[ωB97X-D3(BJ)] gaseous BCl2(AsH3)⁺, singlet, cation of: (arsine)dichloroboron: zero-point energy = 0.880 eV, lowest harmonic wavenumber = 3 cm-1, highest harmonic wavenumber = 2416 cm-1
[ωB97X-D3(BJ)] gaseous IrMe2, name: dimethyliridium: zero-point energy = 1.934 eV
[ωB97X-D3(BJ)] gaseous RhCp(CNMe), name: (cyclopentadienyl)(methyl isocyanide)rhodium (remark: a ground state's spin is unsure): zero-point energy = 3.579 eV
[ωB97X-D3(BJ)] gaseous Hhfac⁻, doublet, anion of: hexafluoroacetylacetone (enol): zero-point energy = 2.033 eV
[ωB97X-D3(BJ)] gaseous In(OMe)2⁺, singlet, cation of: dimethoxoindium: zero-point energy = 2.279 eV
[ωB97X-D3(BJ)] gaseous Ti(vinyl)Cl3⁻, doublet, anion of: trichloro(vinyl)titanium: zero-point energy = 1.204 eV
[ωB97X-D3(BJ)] gaseous TaCl3Br2⁺, doublet, rearranged, cation of: dibromotrichlorotantalum: zero-point energy = 0.163 eV, lowest harmonic wavenumber = 6 cm-1, highest harmonic wavenumber = 472 cm-1
[ωB97X-D3(BJ)] gaseous H2O⁺, doublet, cation of: water: zero-point energy = 0.510 eV
[ωB97X-D3(BJ)] gaseous SnMe2I2⁻, doublet, anion of: diiododimethyltin: zero-point energy = 1.975 eV
[ωB97X-D3(BJ)] gaseous TaOBr2, name: dibromooxotantalum: zero-point energy = 0.119 eV
[ωB97X-D3(BJ)] gaseous Zn(CH2tBu)Cl, name: chloro(neopentyl)zinc: zero-point energy = 4.110 eV
[ωB97X-D3(BJ)] gaseous GaCl(NH2), name: amidochlorogallium: zero-point energy = 0.705 eV, lowest harmonic wavenumber = 148 cm-1, highest harmonic wavenumber = 3712 cm-1
[ωB97X-D3(BJ)] gaseous Nb(NH2), name: amidoniobium: zero-point energy = 0.646 eV
[ωB97X-D3(BJ)] gaseous Ir(C2H4)⁺, triplet, cation of: (ethylene)iridium: zero-point energy = 1.470 eV, lowest harmonic wavenumber = 430 cm-1, highest harmonic wavenumber = 3230 cm-1
[ωB97X-D3(BJ)] gaseous HfHF2, name: difluorohydridohafnium: zero-point energy = 0.225 eV
[ωB97X-D3(BJ)] gaseous GaMe2(OiPr), name: isopropoxodimethylgallium: zero-point energy = 4.641 eV
[ωB97X-D3(BJ)] gaseous CH2OMe⁺, singlet, cation of: methoxymethyl radical: zero-point energy = 1.884 eV, lowest harmonic wavenumber = 147 cm-1, highest harmonic wavenumber = 3238 cm-1
[ωB97X-D3(BJ)] gaseous TiF3(NH3)⁻, singlet, in loosely held pieces, anion of: amminetrifluorotitanium (remark: a ground state's spin is unsure): zero-point energy = 1.131 eV, lowest harmonic wavenumber = 36 cm-1, highest harmonic wavenumber = 3590 cm-1
[ωB97X-D3(BJ)] gaseous V(OMe), name: methoxovanadium: zero-point energy = 1.113 eV, lowest harmonic wavenumber = 81 cm-1, highest harmonic wavenumber = 3081 cm-1
[ωB97X-D3(BJ)] gaseous ZrMeCl⁻, doublet, anion of: chloro(methyl)zirconium: zero-point energy = 0.896 eV, lowest harmonic wavenumber = 68 cm-1, highest harmonic wavenumber = 3126 cm-1
[ωB97X-D3(BJ)] gaseous AlH2(PH3), name: dihydrido(phosphine)aluminium: zero-point energy = 1.074 eV, lowest harmonic wavenumber = 164 cm-1, highest harmonic wavenumber = 2528 cm-1
[ωB97X-D3(BJ)] gaseous GeHMe2⁺, singlet, cation of: hydridodimethylgermanium: zero-point energy = 2.187 eV
[ωB97X-D3(BJ)] gaseous NbO(OMe)3⁺, doublet, cation of: trimethoxooxoniobium: zero-point energy = 3.495 eV
[ωB97X-D3(BJ)] gaseous HfCl(NMe2)⁻, doublet, anion of: chloro(dimethylamido)hafnium: zero-point energy = 2.211 eV
[ωB97X-D3(BJ)] gaseous CoMe⁻, quartet, anion of: methylcobalt (remark: a ground state's spin is unsure): zero-point energy = 0.896 eV, lowest harmonic wavenumber = 424 cm-1, highest harmonic wavenumber = 3054 cm-1
[ωB97X-D3(BJ)] gaseous SiF4(NHMe2)⁻, doublet, in loosely held pieces, anion of: (dimethylamine)tetrafluorosilicon (remark: the ion is at best metastable): zero-point energy = 2.831 eV
[ωB97X-D3(BJ)] gaseous [GaH3]2, name: gallium trihydride dimer: zero-point energy = 1.200 eV, lowest harmonic wavenumber = 210 cm-1, highest harmonic wavenumber = 2061 cm-1
[ωB97X-D3(BJ)] gaseous GeHCl2, name: dichlorogermyl radical: zero-point energy = 0.270 eV
[ωB97X-D3(BJ)] gaseous HfCpF2⁻, singlet, anion of: (cyclopentadienyl)difluorohafnium: zero-point energy = 2.349 eV
[ωB97X-D3(BJ)] gaseous MgF(NH2), name: amidofluoromagnesium: zero-point energy = 0.707 eV, lowest harmonic wavenumber = 145 cm-1, highest harmonic wavenumber = 3672 cm-1
[ωB97X-D3(BJ)] gaseous B(NH2)3, name: triaminoborane: zero-point energy = 2.250 eV
[ωB97X-D3(BJ)] gaseous Ru(EtCp)(CO)⁺, singlet, cation of: carbonyl(ethylcyclopentadienyl)ruthenium: zero-point energy = 4.110 eV